First-principles data

Al1 O3 Sc1 (space group Cm, monoclinic) was studied in PBE, where its formation energy per atom equals -3.16 eV per atom. Ga2 Li3 Na3 Zn1 (space group Cm, monoclinic) was studied in RPBE (remark: doubtful: it includes the strain energy of another functional's geometry), where its formation energy per atom equals -0.04 eV per atom. Within PBE, Hf2 O8 Si1 Sn1 (space group P-1, triclinic) (remark: doubtful: it includes the strain energy of another functional's geometry) is found to have a formation energy per atom of -2.74 eV per atom. Within PBE+D3(BJ), NbCl4 (space group C2/m) is found to have a formation energy per atom of -1.42 eV per atom. Measurements on it find a formation enthalpy of -694.5 kJ/mol (298 K). Ba1 Hf2 O6 Sr1 (space group Cmmm, orthorhombic) was studied in r2SCAN, where its formation energy per atom equals -3.63 eV per atom. Br1 In2 P1 (space group Pmn2_1, orthorhombic) was studied in PET-OMat-S+D3(BJ) (machine-learned potential), where its formation energy per atom equals -0.36 eV per atom. Within AM05, SnGeTi2O8 (space group Pmmm) is found to have a formation energy per atom of -2.37 eV per atom. Within PBE, Cr1 O4 Ta1 (space group Cmmm, orthorhombic) is found to have a formation energy per atom of -2.45 eV per atom. Within revTPSS, Fe3 Mn3 P2 Sb1 (space group P-6, hexagonal) (remark: doubtful: it includes the strain energy of another functional's geometry) is found to have a formation energy per atom of -0.40 eV per atom. Within r2SCAN, Sc2TaNbO8 (space group P2) (remark: doubtful: it includes the strain energy of another functional's geometry) is found to have a formation energy per atom of -3.46 eV per atom. Within SevenNet-0 (machine-learned potential), a two-dimensional crystal of Ge1 S2 Se2 Sn1 (space group Pm, monoclinic) (1 layer thick) (remark: doubtful: it includes the strain energy of another functional's geometry) is found to have a formation energy per atom of -0.30 eV per atom. Within r2SCAN, Ge2 Si9 Sn1 (space group P31m, trigonal) is found to have a formation energy per atom of 0.06 eV per atom.